ZrSnSe4 (Imma) was studied in r2SCAN, where its mass density equals 5.356 g/cm^3, its average nearest-neighbor distance equals 2.699 Å, its lattice parameter a equals 7.644 Å, its lattice parameter b equals 7.707 Å, its length of lattice vector c equals 11.07 Å and its average Zr-site bond length (6 nearest neighbors) equals 2.712 Å.
Within revPBE, HfWTe8 (P422) (-1.5% biaxial strain in the (001) plane) is found to have a mean density of states in a window of roughly ±0.2 eV centred on E<sub>F</sub> of 0.287 states/eV per atom.
CaZn5O6 (R3) was studied in PBEsol, where its formation enthalpy equals -1.72 eV per atom.
Within r2SCAN, SnGeS3Se (P1) (+3% biaxial strain in the (001) plane) (remark: doubtful) is found to have a hole effective mass (harmonic mean over directions) of 0.679 m_e.
CdZnTe2 (Pmn21) (+1% biaxial strain in the (001) plane) was studied in r2SCAN, where its energy difference ΔE with respect to the unstrained lattice equals 1.636 meV/atom and its avg. in-plane stress (+ = tension) equals 0.891 GPa.
Within HSE06, an ultrathin sheet of GeBi<sub>2</sub>Te<sub>4</sub> (remark: doubtful) is found to have a CBM depth below vacuum of 4.24 eV.
Within rev-vdW-DF2, ZnPbSe<sub>2</sub> (P3m1) is found to have an atomic volume of 29.5 Å³ per atom.
sodium ferrate(V) (Na<sub>3</sub>FeO<sub>4</sub>) (Pmn2<sub>1</sub>) (ε<sub>biax</sub> = +1.6% in the (001) plane) was studied in MACE-MPA-0 (machine-learned potential), where its atomic volume equals 13.5 Å³ per atom.
Within PET-OMAD-S (machine-learned potential), GaInHgTe<sub>4</sub> (I-4) (ε<sub>biax</sub> = +1.5% in the (001) plane) (remark: without LO-TO splitting) is found to have a highest phonon wavenumber at q = 0 (without LO–TO splitting) of 201 cm-1.
wurtzite zinc selenide (ε<sub>biax</sub> = -0.75% in the (0001) plane) was studied in HSE06@PBE, where its calculated bandgap energy equals 2.42 eV. In the lab, unstrained ZnSe (wurtzite, P63mc) shows a band gap of 2.8 eV.
Within r2SCAN, SiPb (P6<sub>3</sub>mc) (remark: doubtful: it includes the strain energy of another functional's geometry) is found to have a formation enthalpy of 0.43 eV per atom.
Within EAM (force field), PdAgCo<sub>2</sub> (P2/m) (remark: without LO-TO splitting) is found to have a highest phonon wavenumber at q = 0 (without LO–TO splitting) of 258 cm-1.